When a defect pair of B incorporated on the C sublattice and N incorporated on the C sublattice in 4H-SiC (in its lowest form at each charge) is calculated with DFT (r2SCAN) (remark: not checked against measurements), the relaxation volume of the defect with charge 0 is 2.3 Å3, the slope of the defect formation energy versus biaxial strain in the (001) plane (tensile positive) for charge state 0 is -65 meV/%, the rate of change of the formation energy with uniaxial-stress tensile strain along [100], q = 0, lowest value over orientations is -28 meV/% and the dE_f/dε for uniaxial stress ∥ [100] (ε > 0 in tension, q = 0, max. over orientations) is -23 meV/%.